Crystal & Symmetry & Case & Functional & Remark & Result \\
\hline
Mo (bcc) sigma-5 (210)[001] symmetric tilt boundary containing Al & - & substituting for Mo 0.3 Å from the boundary plane, one solute atom per 0.89 nm² & DFT (r2SCAN) & this method missed its lab check & solute binding energy relative to a substitutional site in bulk Mo, negative if bound -0.27 eV \\
the reaction Ir(CH2CHCH2)(CO)3* → Ir(CH2CCH2)(CO)3* + H* on Ir(211) & - & - & optB88-vdW//rev-vdW-DF2 & the same calculation in rev-vdW-DF2 missed its lab check; it probably has a faster way to split & intrinsic activation energy of the surface step, from the adsorbed reactant 0.05 eV; E$_a$,app (from the gas-phase reactant) -3.78 eV \\
gaseous Mo(SiMe3)F5 & - & name: pentafluoro(trimethylsilyl)molybdenum & ωB97M-V//ωB97X-D3(BJ) & not checked against measurements; the neutral has a lower form & VIE 9.70 eV; adiabatic IP (cation undergoes rearrangement) 6.23 eV; vertical electron affinity EA_v 2.41 eV \\
an O vacancy with added 2 H near the interface of amorphous HfO2 on amorphous InGaZn4O7 & - & 0.9 Å into the amorphous InGaZn4O7 from interface 2 & hybrid DFT (HSE06) & one site in one model; includes a wider rearrangement of the stack; not checked against measurements & binding energy (positive if bound) relative to 2 separate atoms of interstitial H 5.8 Å into the amorphous InGaZn$_4$O$_7$, Fermi level at the CBM of amorphous InGaZn$_4$O$_7$ 1.46 eV \\
InGaZnO4 & P2/m & Sn on In's site next to a vacancy of In, Ga and Zn ordered in rows, charge -1, spin 1/2, on the In site with 6 O at a mean 2.19 Å and the In site with 6 O at a mean 2.19 Å, about C1 symmetry, nucleus: In with 6 O at 2.14 to 2.22 Å, 5.07 Å from the atom with the most spin & DD-PBE0 on HSE06 geometries & - & N↑ − N↓ in the atom's Voronoi cell 0.000 electrons \\
Rb–Lu pair (neutral atoms, isolated) & - & lowest electronic state found, classical scattering by the repulsive part of the potential, by centre-of-mass energy & scalar-relativistic MP2 & not checked against measurements & momentum-transfer cross section at 100 eV 5.09 Å²; momentum-transfer cross section at 300 eV 3.18 Å²; momentum-transfer cross section at 1000 eV 1.77 Å²; momentum-transfer cross section at 3000 eV 0.989 Å² \\
amorphous SiO$_2$ film surface with an areal OH density of 4.1/nm² & - & reaction O-H* + HfCl4 → O-HfCl3* + HCl at a full inhibitor layer of (3-aminopropyl)triethoxysilane (bound by APTES + H* → SiC7H18NO2* + C2H6O; 1.4 per nm²), less one molecule per cell,, 1.45 nm² cell, gas at 10 Pa & transition-state theory on r2SCAN+rVV10 & not checked against measurements; one patch of a glass that a learned potential made; the slab has a lower form; with estimated vibrations & Arrhenius activation energy of the surface reaction starting from the adsorbed state at 250 °C 0.83 eV; log10 of the pre-exponential factor for the reaction from the adsorbed state in s⁻¹ at 250 °C 13.1; base-10 logarithm of the unimolecular rate constant from the adsorbed state in s⁻¹ at 250 °C 5.1; log k$_b$ (base 10, backward reaction, s⁻¹) at 250 °C 12.3; log10 of the fraction of impinging molecules that react at 250 °C 0.0 \\
amorphous In-Ga oxide (In:Ga = 1:1) & - & O atom (bonded to 2 In and 1 Ga; 2.76 Å from the defect) at interstitial H (charge +1; as a hydroxyl; nearest metals In at 2.7 Å, In at 2.7 Å, In at 2.7 Å, Ga at 3.0 Å and In at 3.3 Å) & DFT (r2SCAN) & not checked against measurements; a learned potential made the glass; without the cell's charged background, about 0.2 eV higher per unit of positive charge; with the core hole its sign may differ & O 1s BE shift (initial state only) vs. mean O BE of the defect-free film -0.10 eV; initial-state O 1s core-level binding energy shift relative to the same atom in the defect-free structure 0.01 eV \\
VP$_4$ & C2/c & - & rev-vdW-DF2 & not checked against measurements & free energy of formation from the elements (solid V + black phosphorus) at 200 °C, harmonic approximation -0.357 eV atom⁻¹; free energy of formation from the elements (solid V + black phosphorus) at 300 °C, harmonic approximation -0.351 eV atom⁻¹; free energy of formation from the elements (solid V + black phosphorus) at 400 °C, harmonic approximation -0.344 eV atom⁻¹ \\
one S atom filling a single Mo vacancy 4.1 Å beneath the Si-terminated (110) facet of Mo$_3$Si & - & - & rev-vdW-DF2 & this method missed its lab check on pure metals & E$_{sub}$ (S from H$_2$S(g) − H$_2$(g), Mo to Mo(s)) 1.52 eV \\
the reaction SiH3N(C(CH3)(NCH3))(CH3)* → SiH2N(C(CH3)(NCH3))(CH3)* + H* on Ru(0001) & - & - & harmonic transition-state theory on r2SCAN+rVV10//rev-vdW-DF2 & the same calculation in rev-vdW-DF2 missed its lab check on barriers; it probably has a faster way to split; no saddle, as the path falls straight to the products; a reactant or product has no intact minimum & log10 of the backward rate constant in site⁻¹ s⁻¹ at 300 °C and unit coverages 6.0 \\
anatase (TiO$_2$) & - & Cu$_\text{Ti}$ defect, charge +1, spin 2, about Cs symmetry, nucleus: O with 2 Ti at 1.91 to 1.93 Å and 1 Cu at 1.94 Å, 1.94 Å from the atom with the most spin & hybrid DFT (HSE06) & a lower, rearranged state exists & p contribution to the site's PAW-sphere spin magnetisation 0.112 electrons \\
amorphous In-Zn-O with In:Zn = 1:5 & - & Zn atom (bonded to 4 O at 1.92 to 1.99 Å), defect-free, quenched sample 1 & DFT (r2SCAN) & such values missed their lab check; a learned potential made the glass & nuclear quadrupole coupling constant C_Q of ⁶⁷Zn 12.2 MHz; EFG asymmetry parameter η 0.89 \\
otherwise H-terminated 4H-SiC(000$\bar{1}$) with bilayer steps & - & reaction NH2* → NH* + H* (decomposition of an adsorbed fragment; the group's H moves to a surface Si atom that is two bonds from its site) at two neighbouring atoms of a step's edge (Si-NH2 and bare Si), 2.62 nm² cell & r2SCAN+rVV10 & - & H-Si bond length of the newly formed bond in the product 1.50 Å \\
otherwise Cl-passivated Si(001)-(2 × 1) surface & - & reaction CH3* + H* → CH4(g) (recombinative desorption) at the two atoms of one dimer (Si-CH3 and Ge-H), 2.36 nm² cell & transition-state theory on rev-vdW-DF2//r2SCAN+rVV10 & r2SCAN+rVV10 missed its lab check on barriers; a higher saddle may lie on the way; other bonds change too; the surface rearranged as it relaxed & base-10 logarithm of the rate constant in s⁻¹ for crossing the activation barrier at 400 °C -2.7; base-10 logarithm of the rate constant in s⁻¹ for crossing the activation barrier at 600 °C 1.0; base-10 logarithm of the rate constant in s⁻¹ for crossing the activation barrier at 800 °C 3.3; base-10 logarithm of the rate constant in s⁻¹ for crossing the activation barrier at 1000 °C 5.0 \\
amorphous Al$_2$O$_3$ film surface with an areal OH density of 7.2/nm² & - & FC6H4NH2 adsorbed, 1.11 nm² cell, gas at 10 Pa & transition-state theory on ωB97M-V//r2SCAN+rVV10 & not checked against measurements; one patch of a glass that a learned potential made; the slab has a lower form & log₁₀ of the equilibrium fractional surface coverage of the undissociated molecule at 250 °C, reactions excluded -0.6 \\
P42/nmc tetragonal HfO$_2$ containing 12.5% gadolinium and 12.5% niobium on the metal sites & - & stress-free, one quasi-random Hf24Gd4Nb4O64 cell & DFT (PBEsol) & the same calculation in r2SCAN+rVV10 missed its lab check; the tetragonal cell is distorted, and is tetragonal only on average & mean static dielectric constant at fixed strain 40.7; smallest principal component of the clamped static dielectric tensor 24.0; middle principal static relative permittivity at fixed strain 43.4; largest principal low-frequency dielectric constant, clamped (fixed strain) 54.6 \\
the gas-phase dissociative electron attachment e⁻ + Co(NH2)(chd) → Co(chd)⁻ + NH2 & - & chd: 1,3-cyclohexadiene & ωB97M-V//ωB97X-D3(BJ) & not checked against measurements; a ground state's spin is unsure & thermodynamic threshold (T = 0 K) 3.12 eV \\
hydroxylated m-ZrO$_2$($\bar{1}$11) with 4.5 bridging OH/nm² & - & tricarbonyl(trimethylenemethane)ruthenium adsorbed on a full inhibitor layer of butanethiol (bound by BuSH + OH* → C4H9S* + H2O; 3.0 per nm²), 1.33 nm² cell, gas at 10 Pa & transition-state theory on optB88-vdW//r2SCAN+rVV10 & not checked against measurements; with estimated vibrations & log₁₀ of the equilibrium fractional surface coverage of the undissociated molecule at 250 °C, reactions excluded -5.3 \\
bare W(110) & - & reaction [C2H3O2]* + WCl5 → Cl* + [C2H3O2]WCl4* at a full inhibitor layer of acetic acid (bound by AcOH → C2H3O2* + ½ H2; 7.4 per nm²), 1.48 nm² cell & optB88-vdW//r2SCAN+rVV10 & not checked against measurements; from a constrained structure, not a true saddle; the adsorbed precursor is ionized, so this holds only at about one per cell & activation barrier from the adsorbed state 4.29 eV \\
[Cu(C$_2$H$_4$N$_4$)(H$_2$O)$_5$]²⁺ in aqueous solution & - & octahedral, doublet, ligand bound by 1 ring N, protonated at ring N; ligand, in any protonation state: 3-amino-1,2,4-triazole & ωB97M-V/SMD//B3LYP-D4 with 12 explicit outer waters & - & total charge on the outer waters from IAO population analysis 0.59 e \\
wurtzite GaN with Sr on 8.33% of the cation sites and Ti on 8.33% of the cation sites & - & stress-free, one quasi-random Ga40Sr4Ti4N48 cell & r2SCAN+rVV10 & not checked against measurements & static relative permittivity ε$_r$ normal to c at constant strain 11.10; κ$_{33}$ (static, fixed strain) 13.18 \\
a-InGaZnO (In:Ga:Zn = 5:1:6) & - & In atom (neighbours O at 2.07, 2.08 and 2.10 Å; H at 1.71 Å; nearest metal In at 3.15 Å; 1.71 Å from the defect) at an O vacancy holding one H (charge +1; as H on metal; the missing O was bonded to 4 In; nearest metals In at 1.9 Å, In at 2.3 Å, In at 2.3 Å, In at 2.4 Å and In at 3.8 Å) & LAK ΔSCF on r2SCAN geometries & not checked against measurements; a learned potential made the glass; without the cell's charged background, about 0.2 eV higher per unit of positive charge & XPS chemical shift ΔE$_b$ of the In 3d level relative to its mean in the defect-free film 0.36 eV \\
*CH$_2$CN → *CHCN + *H on the N/Ti-terminated TiN(100) facet & - & - & rev-vdW-DF2 & not checked against measurements & reaction energy for separately adsorbed reactants and products 1.27 eV \\